With PBE, we obtain for a neutral In self-interstitial in ScInGa2Se6 (P-3m1) (40-atom cell) a largest shift of a host atom of 3.760 Å. Calculations on the (010) surface of GeSiO4 (Cmmm) (12.2 Å film) with LDA (remark: doubtful: it includes the strain energy of another functional's geometry) yield a surface energy of 1.44 J/m².